Calculated properties

* Hf0.5Zr0.5O2:Gd (Pca2₁, 6.25% cation-site substitution, 1.56% of O sites vacant for charge balance), polar-phase (111) in-plane lattice, ε_∥ = +2%, this phase in its lowest-energy epitaxial orientation, single quasirandom Hf15Zr15Gd2O63 supercell: r²SCAN+rVV10 unit-cell volume per cation site 34.69 Å³, half the trace of the in-plane stress tensor (tensile positive) 6.3 GPa
* polar orthorhombic ZrO2 (space group 29) with a cation-site Te fraction of 6.25%, stress-free, one SQS (Zr30Te2O64), homogeneous switching, polar layers become spacers and spacers become polar: r²SCAN+rVV10 (remark: the band's highest image may be no saddle; another path to the same state is lower) volume per cation at the transition state 36.98 Å³, computed E_gap (at the transition state) 3.43 eV
* wurtzite AlN doped with 16.7% La on the cation sites, (0001) growth plane, +1% biaxial strain, disorder represented by a single quasi-random Al40La8N48 supercell: r²SCAN+rVV10 unit-cell volume per cation site 23.99 Å³, lattice parameter ratio c/a 1.573, ū (cell-averaged internal parameter) 0.3853, half the trace of the in-plane stress tensor (tensile positive) 3.4 GPa
* wurtzite Al0.75Sc0.25N with Y on 8.33% of the cation sites, (0001) film at +1% biaxial strain, one quasi-random Al32Sc12Y4N48 cell: r²SCAN+rVV10 unit-cell volume per cation site 23.69 Å³, lattice parameter ratio c/a 1.499, ū (cell-averaged internal parameter) 0.4008, half the trace of the in-plane stress tensor (tensile positive) 2.8 GPa
* wurtzite GaN doped with 8.33% La on the cation sites, (0001) film, +3% biaxial strain, one Ga44La4N48 SQS, lowest-barrier unconstrained switching path found, 48 f.u.: r²SCAN+rVV10 volume per cation at the transition state 25.31 Å³, transition-state c/a ratio 1.561, computed E_gap (at the transition state) 1.67 eV
* polar orthorhombic (Pca21) Hf0.5Zr0.5O2 with Yb on 12.5% of the cation sites and compensating vacancies on 3.12% of the O sites, stress-free, one quasi-random Hf14Zr14Yb4O62 cell: r²SCAN+rVV10 unit-cell volume per cation site 34.01 Å³, mean polar displacement of the anions from their fluorite sites 0.234 angstrom
* tetragonal (P42/nmc) Hf0.5Zr0.5O2 with Ge on 6.25% of the cation sites, clamped to the polar phase's (111) plane at 0% biaxial strain, in its own lowest orientation, one quasi-random Hf15Zr15Ge2O64 cell: r²SCAN+rVV10 unit-cell volume per cation site 33.25 Å³, half the trace of the in-plane stress tensor (tensile positive) -0.1 GPa
* Hf0.5Zr0.5O2:Ca (Pca2₁, 3.12% cation-site substitution, 1.56% of O sites vacant for charge balance), unstressed, disorder represented by a single Zr16Hf15CaO63 quasirandom cell: r²SCAN+rVV10 unit-cell volume per cation site 33.68 Å³, mean polar displacement of the anions from their fluorite sites 0.275 angstrom
* polar orthorhombic (Pca21) Hf0.5Zr0.5O2 with Al on 3.12% of the cation sites and F on 1.56% of the anion sites, stress-free, one quasi-random Zr16Hf15AlO63F cell: r²SCAN+rVV10 unit-cell volume per cation site 33.44 Å³, mean polar displacement of the anions from their fluorite sites 0.270 angstrom
* antipolar Pbca-HfO2 with 3.12% of the host cations replaced by calcium and 1.56% of the oxygen sites left vacant to compensate, polar-phase (001) in-plane lattice, ε_∥ = -3%, this phase in its lowest-energy epitaxial orientation, single quasirandom Hf31CaO63 supercell: r²SCAN+rVV10 unit-cell volume per cation site 32.61 Å³, half the trace of the in-plane stress tensor (tensile positive) -4.3 GPa
* polar orthorhombic Hf0.5Zr0.5O2 (space group 29) with a cation-site Ti fraction of 6.25%, (111) film, 0% biaxial strain, Hf15Zr15Ti2O64 SQS cell, homogeneous polarization switching via the tetragonal phase: r²SCAN+rVV10 volume per cation at the transition state 33.51 Å³, computed E_gap (at the transition state) 3.60 eV
* wurtzite GaN doped with 16.7% Lu on the cation sites, (0001) film, +3% biaxial strain, one Ga40Lu8N48 SQS, lowest-barrier unconstrained switching path found, 48 f.u.: r²SCAN+rVV10 volume per cation at the transition state 25.22 Å³, transition-state c/a ratio 1.531, computed E_gap (at the transition state) 1.80 eV